{"formula": "orthorhombic NiCo2Si6(100) surface", "sg": "Immm", "case": "slab thickness = 3.8 Å", "xc": "DFT (PBE)", "surface formation energy [J m⁻²]": 1.5}
{"formula": "rhombohedral CuAl", "sg": "R-3m", "case": "Zn atom occupying an Al lattice site, 1/16 substitution", "xc": "DFT-LDA", "remark": "doubtful: it includes the strain energy of another functional's geometry", "substitutional energy [eV]": 0.2}
{"formula": "orthorhombic ordered Hf0.5Ti0.5Si2(010) surface", "sg": "Amm2", "case": "slab thickness = 3.6 Å", "xc": "SevenNet-l3i5 (machine-learned potential)", "surface formation energy [J m⁻²]": 1.9}
{"formula": "cubic AlAgRhRu(110) surface", "sg": "F-43m", "case": "slab thickness = 8.7 Å", "xc": "r2SCAN meta-GGA", "remark": "doubtful: it includes the strain energy of another functional's geometry", "surface formation energy [J m⁻²]": 1.7}
{"formula": "trigonal NiCoAsSb", "sg": "P3m1", "xc": "SevenNet-l3i5 (machine-learned potential)", "cell volume per atom [Å3/atom]": 16}
{"formula": "rhombohedral ordered Ge1.5Si1.5N4", "sg": "R-3m", "xc": "WC", "calculated bandgap energy [eV]": 1.5}
{"formula": "rhombohedral NbTaCN", "sg": "R3m", "case": "neutral C-on-N antisite, 28-site supercell, all Δμ = 0 relative to the elemental phases", "xc": "PET-MAD-S 1.6 (machine-learned potential)", "ΔEf [eV]": 1.0}
{"formula": "hexagonal MoHfN2(11-20) surface", "sg": "P-6m2", "case": "slab thickness = 8.9 Å", "xc": "DFT (PBEsol)", "DOS within ~0.2 eV of EF [states/eV per atom]": 0.610}